[HISS] V2MoAu, film, in (100) orientation,, thickness ≈ 9 Å, indices referred to the ordered cell (remark: doubtful: the cells may be in different spin or electronic states, so their differences needn't come from the stated change): electronic density of states near the Fermi level (within about 0.2 eV) = 0.514 states/eV per atom
[PBEsol] SrBiAs (space group Cmcm) (remark: doubtful): electronic density of states near the Fermi level (within about 0.4 eV) = 0.355 states/eV per atom